DFT results

orthorhombic YF₃ (space group Pnma), substitutional H on the F site (HF), on the 8d site with 3 Y + 8 F neighbours at a mean 2.55 Å by DD-RSH-CAM (remark: the host's gap may be too wide) -> transition level above valence band (+2/0) 7.38 eV, transition level below conduction band (+2/0) 6.14 eV
reaction of Si(NH₂)₃-N(SiH₃)₂ (cluster model of silicon nitride) with H₂O₂ in water that cleaves the Si-N bond of the cluster while leaving the O-O bond of H₂O₂ intact, 3 further explicit waters, etchant at 1 mol/L, associative path by ωB97M-V/SMD//B3LYP-D4 (remark: this method missed its lab check; probably overstates the barrier, as another protonated group would leave first; rough, as its top isn't a saddle; ωB97M-V's Si-N barriers are far below those from measured etch rates) -> gas-phase electronic part of the Gibbs energy barrier at 25 °C 72.9 kJ/mol, continuum solvation part of the Gibbs energy barrier at 25 °C 15.4 kJ/mol, zero-point part of the Gibbs energy barrier at 25 °C -7.8 kJ/mol, thermal enthalpy part of the Gibbs energy barrier at 25 °C 0.4 kJ/mol, entropic (-TΔS) part of the Gibbs energy barrier at 25 °C -1.9 kJ/mol
the aqueous cleavage of the Si-Si bond of SiF3-SiH2OH (a cluster model of silicon) by HF2⁻, 3 further explicit waters, etchant at 1 mol/L, associative path by ωB97M-V/C-PCM//B3LYP-D4 (remark: this method missed its lab check; the change with temperature is unreliable) -> log10 of the Eyring rate per bond in s⁻¹ (80 °C, 1 mol/L of etchant) 5.3
chromium at the coincidence-lattice interface of rhodium (111) with the (0001) face of β-phase Si₃N₄, one solute atom per 1.56 nm², matched at 25:3 surface cells, rotated by 30°, Si3N4 strained by 2% and 2% by GGA-PBEsol (remark: the same calculation in r2SCAN missed its lab check; an idealized interface, with no sites tried inside the Si3N4; the fracture surfaces are metastable; includes a transfer of charge that parted faces wouldn't have) -> Rice-Wang change in the work of separation per solute atom (negative if embrittling) (solute on the Si3N4 fracture surface) 1.06 eV
reaction Rh(acac)(cod)* + O* → Rh(cyclo[CCH2CH2CHCHCH2CH2CH])(acac)* + OH* on Rh(211), acac: acetylacetonate, cod: 1,5-cyclooctadiene by harmonic transition-state theory on rev-vdW-DF2 (remark: this method missed its lab check on barriers; an adsorbate's ring lies on the surface, and has nearly left its metal) -> log10 of the backward rate constant in s⁻¹ (300 °C, per site at unit coverages) -2.2
free-standing Hf₀.₅Zr₀.₅O₂ slab (parent phase: polar orthorhombic Pca21, orientation: (011), cation layers: 8), polar axis c, Hf and Zr in alternate planes, at -1.5% biaxial strain, bare by r²SCAN+rVV10 (remark: not checked against measurements; it may have no barrier to the lower form; only metastable; the k-mesh can miss a band edge) -> ionisation energy (polarization's positive face) 4.45 eV, ionisation energy (polarization's negative face) 6.49 eV, electron affinity (polarization's positive face) 1.75 eV, electron affinity (polarization's negative face) 3.79 eV, calculated band gap (counting any surface states) 2.70 eV
SiGe (F-43m) with Mg replacing 3.12% of the Si atoms (7.3×10²⁰ cm⁻³), ordered alloy, periodic array of neutral dopants, at the undoped r2SCAN lattice, no spin-orbit coupling by TASK on r²SCAN geometries (remark: not checked against measurements; one dopant per cell can't show mixed charge states) -> number of free holes per dopant 2
amorphous mixed oxide of indium, gallium and zinc in the atomic proportions 1:4:1, O atom (bonded to 1 In, 1 Ga and 1 Zn; 3.86 Å from the defect) at an O vacancy (charge +2; the missing O was bonded to 3 Ga; nearest metals Ga at 1.7 Å, Ga at 2.3 Å, Ga at 2.3 Å, Ga at 3.4 Å and Ga at 3.6 Å) by LAK on r²SCAN geometries (remark: such values missed their lab check; a learned potential made the glass) -> quadrupole coupling C_Q of ¹⁷O 4.90 MHz